Simulation summary

Zn diffusion along the Σ5 (210)[001] symmetric tilt grain boundary in fcc Cu was studied in PBEsol (remark: the same calculation in r2SCAN missed its lab check), where its diffusion activation energy along [1$\bar{2}$0], including any defect formation equals 0.84 eV.
intergranular diffusion of Ge along the Σ9 (221)[1$\bar{1}$0] symmetric tilt boundary in fcc Al was studied in PBEsol (remark: the same calculation in r2SCAN missed its lab check), where its diffusion activation energy along [1$\bar{1}$0], including any defect formation equals 0.67 eV, its diffusion activation energy along [11$\bar{4}$], including any defect formation equals 0.87 eV, its activation energy in the easiest direction minus the bulk value equals -0.62 eV and its segregation-corrected activation energy difference, Q$_{gb}$ + E$_{seg}$ − Q$_{bulk}$ (easiest direction) equals -0.85 eV.
Within RPBE, B diffusion along the Σ3 (111)[1-10] symmetric tilt grain boundary in bcc W (remark: the same calculation in r2SCAN missed its lab check) is found to have a diffusion activation energy along [1$\bar{1}$0], including any defect formation of 2.32 eV, a diffusion activation energy along [11$\bar{2}$], including any defect formation of 2.32 eV, an activation energy in the easiest direction minus the bulk value of 0.75 eV and a segregation-corrected activation energy difference, Q$_{gb}$ + E$_{seg}$ − Q$_{bulk}$ (easiest direction) of -2.48 eV.
Within PBEsol, diffusion of Ni through the fcc Ag lattice (remark: the same calculation in r2SCAN missed its lab check) is found to have an activation energy for diffusion (including any defect formation energy) of 2.00 eV.
O transport along the (10$\bar{1}$3)/[1$\bar{2}$10] symmetric tilt grain boundary in hexagonal close-packed Ru was studied in RPBE (remark: the same calculation in r2SCAN missed its lab check), where its diffusion activation energy along [1$\bar{2}$10], including any defect formation equals 0.46 eV, its diffusion activation energy along [30$\bar{3}$$\bar{2}$], including any defect formation equals 1.84 eV, its activation energy in the easiest direction minus the bulk value equals -0.53 eV and its segregation-corrected activation energy difference, Q$_{gb}$ + E$_{seg}$ − Q$_{bulk}$ (easiest direction) equals -1.49 eV.
Within RPBE, intergranular diffusion of Ge along the Σ9 (221)[1$\bar{1}$0] symmetric tilt boundary in fcc Au (remark: the same calculation in r2SCAN missed its lab check) is found to have a diffusion activation energy along [1$\bar{1}$0], including any defect formation of 0.52 eV and a diffusion activation energy along [11$\bar{4}$], including any defect formation of 0.59 eV.
Within r2SCAN, diffusion of S through the fcc Rh lattice (remark: this method missed its lab check) is found to have an activation energy for diffusion (including any defect formation energy) of 2.17 eV.
Within r2SCAN, Mo self-diffusion along the Σ17 (530)[001] symmetric tilt grain boundary in bcc Mo (remark: this method missed its lab check) is found to have a diffusion activation energy along [001], including any defect formation of 2.27 eV and a diffusion activation energy along [3$\bar{5}$0], including any defect formation of 2.54 eV.